Crystal; Symmetry; System; Theory; Result
In₂Se₅; I4/m, #87; -; r2SCAN+rVV10; "r.m.s. amplitude of thermal vibration of In along the c-axis at T = 298 K 0.094 Å; root mean square atomic displacement (In, ⊥ c, 298 K) 0.148 Å; r.m.s. amplitude of thermal vibration of Se along the c-axis at T = 298 K 0.118 Å; root mean square atomic displacement (Se, ⊥ c, 298 K) 0.126 Å"
GeSbP; Pm, #6; for T = 600 K; r2SCAN+rVV10; "frequency ω at which the normalized cumulative κL reaches 50% 46 cm-1; frequency ω at which the normalized cumulative κL reaches 90% 121 cm-1"
Sr₃AlO₄F; I4/mcm, #140; electrons; HSE06 + SOC; "Seebeck coefficient at 600 K and a carrier concentration of 1e+18 cm⁻³ -466 uV/K; Seebeck coefficient at 600 K and a carrier concentration of 1e+19 cm⁻³ -272 uV/K; Seebeck coefficient at 600 K and a carrier concentration of 1e+20 cm⁻³ -105 uV/K"
ordered CdTe₀.₇₅Se₀.₂₅; R3m, #160; -; r2SCAN and r2SCAN+rVV10; static εr 10